PET-MAD-S 1.6 (machine-learned potential) predicts that Ge5Sn3 in Pmm2 has a ΔE_f of 0.03 eV atom⁻¹. PET-OMAD-S (machine-learned potential) predicts that In₃Ga₄P₂As₅ in No. 160 has a ΔE_f of -0.25 eV atom⁻¹. r2SCAN meta-GGA predicts that BiRuO₃ in No. 161 (remark: doubtful: it includes the strain energy of another functional's geometry) has a ΔE_f of -1.07 eV atom⁻¹. DFT (PBE) predicts that Ti₄CoSb₂ in No. 140 has a ΔE_f of -0.49 eV atom⁻¹. MACE-MPA-0 (machine-learned potential) gives NiAs-type nickel antimonide a ΔE_f of -0.28 eV atom⁻¹. In the lab, it shows a formation enthalpy of -65.3 kJ/mol. DFT (PBE) predicts that BST50 (BaSrTi₂O₆) in No. 6 has a ΔE_f of -3.13 eV atom⁻¹. MACE-MPA-0 (machine-learned potential) predicts that MgPbTi₂O₆ in No. 107 has a ΔE_f of -2.69 eV atom⁻¹. DFT (PBEsol) gives α-quartz-type ferric phosphate (remark: not the ground state) a ΔE_f of -1.87 eV atom⁻¹. In the lab, it shows a formation enthalpy of -1267 kJ/mol (α, 298 K). MACE-MPA-0+D3(BJ) (machine-learned potential) gives Ba₂TiPbO₆ in No. 225 a ΔE_f of -2.62 eV atom⁻¹. PET-OMat-S (machine-learned potential) gives Cu₇Ni in No. 225 a ΔE_f of 0.00 eV atom⁻¹. PET-OMat-S+D3(BJ) (machine-learned potential) gives Bi3InSe3Te3 in R3m a ΔE_f of -0.31 eV atom⁻¹. PBE+U gives Li₄Fe₃WO₈ in No. 166 a ΔE_f of -2.01 eV atom⁻¹.